DFT (r2SCAN) predicts that Ag5Se2F2 in C2/m has a field gradient Vzz (Se) of 3.85 ×10²¹ V/m², a field gradient's asymmetry (Se) of 0.34, a field gradient Vzz (F) of 2.10 ×10²¹ V/m² and a field gradient's asymmetry (F) of 0.40.
DFT (r2SCAN) gives MgAu2Al in P4/mmm a field gradient Vzz (Mg) of -0.42 ×10²¹ V/m², a field gradient's asymmetry (Mg) of 0.00, a quadrupole coupling size (Mg) of 2.03 MHz, a highest NQR line (Mg) of 0.610 MHz, a field gradient Vzz (Al) of 0.90 ×10²¹ V/m² and a field gradient's asymmetry (Al) of 0.00.
r²SCAN+U gives Na3Ni2SnO6 in P-1 a field gradient Vzz (Sn) of 6.85 ×10²¹ V/m² and a field gradient's asymmetry (Sn) of 0.52.
DFT (r2SCAN) gives Co2IrPd in P4/mmm a field gradient Vzz (Co) of 3.06 ×10²¹ V/m², a field gradient's asymmetry (Co) of 0.00, a quadrupole coupling size (Co) of 31.1 MHz, a highest NQR line (Co) of 6.66 MHz, a field gradient Vzz (Pd) of 3.04 ×10²¹ V/m² and a field gradient's asymmetry (Pd) of 0.00.
DFT (r2SCAN) gives δ-AuSn a field gradient Vzz (Sn) of 0.65 ×10²¹ V/m² and a field gradient's asymmetry (Sn) of 0.00.
DFT (r2SCAN) predicts that ZnCr2Se2S2 in F-43m has a field gradient Vzz (Cr) of 0.35 ×10²¹ V/m², a field gradient's asymmetry (Cr) of 0.54, a quadrupole coupling size (Cr) of 1.28 MHz, a highest NQR line (Cr) of 0.672 MHz, a field gradient Vzz (Se) of 5.17 ×10²¹ V/m² and a field gradient's asymmetry (Se) of 0.06.
DFT (r2SCAN) gives CsK3Mg2Sn2 in Pm a field gradient Vzz (Cs) of -5.06 ×10²¹ V/m², a field gradient's asymmetry (Cs) of 0.20, a quadrupole coupling size (Cs) of 0.420 MHz, a highest NQR line (Cs) of 0.090 MHz, a field gradient Vzz (Mg) of -4.03 ×10²¹ V/m² and a field gradient's asymmetry (Mg) of 0.07.
r²SCAN+rVV10 predicts that Li4Ba3Sb4 in Immm has a field gradient Vzz (Li) of 0.04 ×10²¹ V/m².
r²SCAN+rVV10 predicts that cubic CsHgCl3 in Pm-3m has a field gradient Vzz (Cs) of 0.00 ×10²¹ V/m², a field gradient Vzz (Hg) of 0.00 ×10²¹ V/m², a field gradient Vzz (Cl) of 16.7 ×10²¹ V/m², a field gradient's asymmetry (Cl) of 0.00, a quadrupole coupling size (Cl) of 32.9 MHz and a highest NQR line (Cl) of 16.5 MHz.
DFT (r2SCAN) predicts that ZrAuAl in P-62m has a field gradient Vzz (Zr) of -7.48 ×10²¹ V/m², a field gradient's asymmetry (Zr) of 0.98, a quadrupole coupling size (Zr) of 31.8 MHz, a highest NQR line (Zr) of 8.45 MHz, a field gradient Vzz (Al) of -0.91 ×10²¹ V/m² and a field gradient's asymmetry (Al) of 0.41.
DFT (r2SCAN) predicts that Y3Ag2Ga in P4/mmm has a field gradient Vzz (Ag) of 1.24 ×10²¹ V/m², a field gradient's asymmetry (Ag) of 0.00, a field gradient Vzz (Ga) of -3.01 ×10²¹ V/m², a field gradient's asymmetry (Ga) of 0.00, a quadrupole coupling size (Ga) of 12.4 MHz and a highest NQR line (Ga) of 6.22 MHz.
r²SCAN+U+rVV10 gives Rb3Mn2Br5Cl2 in I4/mmm a field gradient Vzz (Mn) of -1.74 ×10²¹ V/m², a field gradient's asymmetry (Mn) of 0.00, a quadrupole coupling size (Mn) of 13.9 MHz, a highest NQR line (Mn) of 4.16 MHz, a field gradient Vzz (Cl) of 5.93 ×10²¹ V/m² and a field gradient's asymmetry (Cl) of 0.00.
DFT (r2SCAN) predicts that LaCuZn2Al in Imm2 has a field gradient Vzz (La) of 6.83 ×10²¹ V/m², a field gradient's asymmetry (La) of 0.08, a quadrupole coupling size (La) of 34.0 MHz, a highest NQR line (La) of 7.28 MHz, a field gradient Vzz (Cu) of 0.62 ×10²¹ V/m² and a field gradient's asymmetry (Cu) of 0.14.
DFT (r2SCAN) gives Sc3AgAl in Cmcm a field gradient Vzz (Ag) of -1.46 ×10²¹ V/m², a field gradient's asymmetry (Ag) of 0.08, a field gradient Vzz (Al) of -0.11 ×10²¹ V/m², a field gradient's asymmetry (Al) of 0.73, a quadrupole coupling size (Al) of 0.389 MHz and a highest NQR line (Al) of 0.108 MHz.
DFT (r2SCAN) predicts that LiPb2OsO6 in I4/m has a field gradient Vzz (Li) of 0.07 ×10²¹ V/m², a field gradient's asymmetry (Li) of 0.00, a quadrupole coupling size (Li) of 0.063 MHz, a highest NQR line (Li) of 0.032 MHz, a field gradient Vzz (Pb) of -10.0 ×10²¹ V/m² and a field gradient's asymmetry (Pb) of 0.00.
DFT (r2SCAN) gives Rb5KF7 in Cmcm a field gradient Vzz (K) of 4.08 ×10²¹ V/m², a field gradient's asymmetry (K) of 0.95, a quadrupole coupling size (K) of 5.95 MHz and a highest NQR line (K) of 3.40 MHz.
DFT (r2SCAN) predicts that YMgZn10 in Pmmm has a field gradient Vzz (Y) of 1.23 ×10²¹ V/m², a field gradient's asymmetry (Y) of 0.45, a field gradient Vzz (Mg) of 1.13 ×10²¹ V/m², a field gradient's asymmetry (Mg) of 0.09, a quadrupole coupling size (Mg) of 5.44 MHz and a highest NQR line (Mg) of 1.63 MHz.
DFT (r2SCAN) gives La8RuAu2 in C2/m a field gradient Vzz (Ru) of 13.7 ×10²¹ V/m², a field gradient's asymmetry (Ru) of 0.79, a quadrupole coupling size (Ru) of 152 MHz and a highest NQR line (Ru) of 41.6 MHz.
DFT (r2SCAN) predicts that NaSmP4O12 in P21/c has a field gradient Vzz (Na) of 0.69 ×10²¹ V/m², a field gradient's asymmetry (Na) of 0.64, a quadrupole coupling size (Na) of 1.73 MHz and a highest NQR line (Na) of 0.925 MHz.
r²SCAN+rVV10 gives Na3YSb2Te6 in C2/m a field gradient Vzz (Y) of 0.90 ×10²¹ V/m², a field gradient's asymmetry (Y) of 0.36, a field gradient Vzz (Sb) of -0.69 ×10²¹ V/m², a field gradient's asymmetry (Sb) of 0.03, a quadrupole coupling size (Sb) of 9.05 MHz and a highest NQR line (Sb) of 2.71 MHz.
DFT (r2SCAN) gives RaGeF6 in R-3 a field gradient Vzz (F) of 13.4 ×10²¹ V/m² and a field gradient's asymmetry (F) of 0.22.
r²SCAN+rVV10 predicts that RbAg2Zn2Br7 in R32 has a field gradient Vzz (Zn) of 2.13 ×10²¹ V/m², a field gradient's asymmetry (Zn) of 0.00, a quadrupole coupling size (Zn) of 6.27 MHz and a highest NQR line (Zn) of 1.88 MHz.
r²SCAN+rVV10 predicts that Cd3Te2S in P3m1 has a field gradient Vzz (S) of -2.82 ×10²¹ V/m², a field gradient's asymmetry (S) of 0.00, a quadrupole coupling size (S) of 4.74 MHz and a highest NQR line (S) of 2.37 MHz.
DFT (r2SCAN) gives LaAgO2 in R-3m a field gradient Vzz (Ag) of -22.0 ×10²¹ V/m², a field gradient's asymmetry (Ag) of 0.00, a field gradient Vzz (La) of 24.8 ×10²¹ V/m², a field gradient's asymmetry (La) of 0.00, a quadrupole coupling size (La) of 123 MHz and a highest NQR line (La) of 26.4 MHz.